First-principles data

When TlCaFeCl$_5$ (space group C2/c, #15) is calculated with r2SCAN+U+rVV10, the separation of the two highest valence bands in the VBM spin channel is 0.71 eV.
We ran r2SCAN+rVV10 on C$_{28}$H$_{28}$CoN$_2$O$_{12}$ (space group P-1, #2) and found that its separation of the two highest valence bands in the VBM spin channel is 0.10 eV and its absolute VBM↑–VBM↓ separation is 0.79 eV.
We ran r2SCAN on NaNpTaO6 (space group P-31c) and found that its separation of the two highest valence bands in the VBM spin channel is 0.00 eV and its absolute VBM↑–VBM↓ separation is 0.73 eV.
We ran r2SCAN+rVV10 on NbI$_3$ (space group C2/m, #12) and found that its separation of the two highest valence bands in the VBM spin channel is 0.00 eV.
When RbCoCl$_3$ (space group P6$_3$/mmc, #194) is calculated with r2SCAN+U+rVV10, the separation of the two highest valence bands in the VBM spin channel is 0.00 eV.
We ran r2SCAN on LaGd3S6 (space group P21/m) and found that its separation of the two highest valence bands in the VBM spin channel is 0.36 eV.
We ran r2SCAN on CuZn2SeO6 (space group C2/c) and found that its separation of the two highest valence bands in the VBM spin channel is 0.01 eV.
We ran r2SCAN on GdLuO$_3$ (space group Pnma, #62) and found that its separation of the two highest valence bands in the VBM spin channel is 0.00 eV.
When Rb$_2$AuO$_2$ (space group I4/mmm, #139) is calculated with r2SCAN+rVV10, the separation of the two highest valence bands in the VBM spin channel is 0.26 eV.
When TlPbUCl$_6$ (space group P-31c, #163) is calculated with r2SCAN+U, the separation of the two highest valence bands in the VBM spin channel is 0.00 eV and the absolute VBM↑–VBM↓ separation is 2.33 eV.
We ran r2SCAN on Gd3ScO6 (space group R-3) and found that its separation of the two highest valence bands in the VBM spin channel is 0.00 eV.
When K$_2$VW$_3$O$_{12}$ (space group C2/m, #12) is calculated with r2SCAN+U, the separation of the two highest valence bands in the VBM spin channel is 1.60 eV.
When CuFe$_2$S$_4$ (space group R3m, #160) is calculated with r2SCAN, the separation of the two highest valence bands in the VBM spin channel is 0.00 eV.
When BiSc$_2$OsO$_8$ (space group Cmmm, #65) is calculated with r2SCAN, the separation of the two highest valence bands in the VBM spin channel is 0.17 eV.
When CeAl2CmO6 (space group Imm2) is calculated with r2SCAN+U, the separation of the two highest valence bands in the VBM spin channel is 2.39 eV and the absolute VBM↑–VBM↓ separation is 1.68 eV.
When BaMn$_2$PN (space group Cmcm, #63) is calculated with r2SCAN, the separation of the two highest valence bands in the VBM spin channel is 0.00 eV.
We ran r2SCAN on Na$_2$Ag$_3$OsO$_6$ (space group C2/m, #12) and found that its separation of the two highest valence bands in the VBM spin channel is 0.60 eV.
We ran r2SCAN+rVV10 on Tl$_2$CeAcS$_4$ (space group P2/m, #10) and found that its separation of the two highest valence bands in the VBM spin channel is 0.99 eV and its absolute VBM↑–VBM↓ separation is 1.01 eV.
When GdOI (space group P4/nmm, #129) is calculated with r2SCAN+rVV10, the separation of the two highest valence bands in the VBM spin channel is 0.00 eV.
We ran r2SCAN+rVV10 on Na3PuCl8 (space group P2) and found that its separation of the two highest valence bands in the VBM spin channel is 0.06 eV.
When Tutton salt Tl$_2$Cu(SeO$_4$)$_2$·6H$_2$O is calculated with r2SCAN, the separation of the two highest valence bands in the VBM spin channel is 0.00 eV and the absolute VBM↑–VBM↓ separation is 0.59 eV.
We ran r2SCAN on Ba4ErRu3O12 (space group Cm) and found that its separation of the two highest valence bands in the VBM spin channel is 0.23 eV.
We ran r2SCAN on CmAsO$_3$ (space group P2$_1$/m, #11) and found that its separation of the two highest valence bands in the VBM spin channel is 0.08 eV.
When LiSr$_2$PuSe$_4$ (space group P2/m, #10) is calculated with r2SCAN+rVV10, the separation of the two highest valence bands in the VBM spin channel is 0.00 eV.